First-principles data

Ir (space group Fm-3m), step edge parallel to [010] between (100) terraces, unreconstructed, one layer high, from the vicinal (301) surface with terraces 5.8 Å wide / LDA on rescaled PBEsol geometries (remark: such dipoles came out smaller than the few measured ones) / step dipole moment per period (positive if it lowers the work function): 0.256 D
CuAl2 (space group I4/mcm), Cl migration by the interstitial mechanism, in the fastest direction, along [001] / PBEsol + harmonic transition-state theory on rescaled r2SCAN geometries and vibrations (remark: not checked against measurements; most of the impurity would be trapped at vacancies, so a measured diffusivity would be lower) / log10 of the diffusivity in m²/s (100 °C): -17.5 / log10 of the diffusivity in m²/s (400 °C): -12.5 / log10 of the diffusivity in m²/s (800 °C): -10.2 / activation energy of diffusion (Arrhenius slope at 400 °C): 0.83 eV / log10 of the diffusion prefactor D0 in m²/s (400 °C): -6.3
the aqueous cleavage of the Si-O bond of Si(OSi(OH)3)F2-OSi(OH)3 (a cluster model of SiO2) by F⁻, 3 further explicit waters, etchant at 1 mol/L, associative path / LC-ωPBE-D3(BJ)/SMD//B3LYP-D4 (remark: this method missed its lab check) / Gibbs energy barrier at 25 °C (largest rise from the reactants or any minimum reached first): 46.1 kJ/mol / log10 of the Eyring rate per bond in s⁻¹ (25 °C, 1 mol/L of etchant): 4.7
amorphous oxide of Ga and Zn in the atomic ratio 5:1, Ga atom (bonded to 4 O; 2.91 Å from the defect) at interstitial H (charge -1; as a hydroxyl; nearest metals Ga at 2.4 Å, Ga at 2.4 Å, Zn at 2.9 Å, Ga at 2.9 Å and Ga at 3.3 Å) / r2SCAN (remark: such values missed their lab check; a learned potential made the glass; metals trap two of the electrons, and in HSE06 such forms are almost never as stable as charge +1) / quadrupole coupling C_Q of ⁷¹Ga: -16.3 MHz / field-gradient asymmetry η: 0.40